With r2SCAN+D3(BJ), we obtain for Ga2TeSe in P3m1 a second-order elastic constant C13 of 9.76 GPa, a second-order elastic constant C33 of 35.60 GPa, a second-order elastic constant C44 of 9.99 GPa and a Poisson's ratio (Voigt–Reuss–Hill average) of 0.237. With PBEsol, we obtain for GdPt₃Ge in P4mm a second-order elastic constant C13 of 92.09 GPa, a second-order elastic constant C33 of 202.5 GPa, a second-order elastic constant C44 of 39.99 GPa, a largest on-site spin moment of 6.940 μ_B, a Poisson's ratio (Voigt–Reuss–Hill average) of 0.319 and a longitudinal sound speed in the polycrystalline material of 3.758 km s⁻¹. Calculations on CaH₂Te₂ in P-3m1 with r2SCAN+rVV10 yield a second-order elastic constant C13 of 7.48 GPa, a second-order elastic constant C33 of 17.38 GPa, a second-order elastic constant C44 of 9.46 GPa and a Poisson's ratio (Voigt–Reuss–Hill average) of 0.325. With LDA, we obtain for Sc2SbTe in R-3m a second-order elastic constant C13 of 56.96 GPa, a second-order elastic constant C33 of 107.8 GPa, a second-order elastic constant C44 of 61.63 GPa, a Poisson's ratio (Voigt–Reuss–Hill average) of 0.265, a longitudinal sound speed in the polycrystalline material of 4.705 km s⁻¹ and a polycrystalline shear wave velocity of 2.659 km s⁻¹. With PBEsol, we obtain for Mn₂Fe₃Ge in P6₃/mmc a second-order elastic constant C13 of 117.2 GPa, a second-order elastic constant C33 of 355.1 GPa, a second-order elastic constant C44 of 64.40 GPa, a largest on-site spin moment of 2.916 μ_B, a Poisson's ratio (Voigt–Reuss–Hill average) of 0.294 and a longitudinal sound speed in the polycrystalline material of 6.040 km s⁻¹. With r²SCAN, we obtain for VMoCo₈ in P4/m (remark: doubtful) a second-order elastic constant C13 of 168.5 GPa, a second-order elastic constant C33 of 278.3 GPa, a second-order elastic constant C44 of 167.7 GPa, a largest on-site spin moment of 1.741 μ_B, a Poisson's ratio (Voigt–Reuss–Hill average) of 0.279 and a longitudinal sound speed in the polycrystalline material of 6.144 km s⁻¹. With PBEsol, we obtain for MgIn2 in I4/mmm a second-order elastic constant C13 of 36.78 GPa, a second-order elastic constant C33 of 64.94 GPa, a second-order elastic constant C44 of 6.43 GPa, a Poisson's ratio (Voigt–Reuss–Hill average) of 0.409, a longitudinal sound speed in the polycrystalline material of 3.067 km s⁻¹ and a polycrystalline shear wave velocity of 1.204 km s⁻¹. With PBEsol, we obtain for Cr2FeGaN in P4/mmm a second-order elastic constant C13 of 131.1 GPa, a second-order elastic constant C33 of 451.9 GPa, a second-order elastic constant C44 of 116.4 GPa, a largest on-site spin moment of 1.265 μ_B, a magnetocrystalline anisotropy K per atom (K > 0 for an easy axis) of 0.009 meV/atom and an element-resolved orbital moment for the most magnetic element of 0.061 μ_B.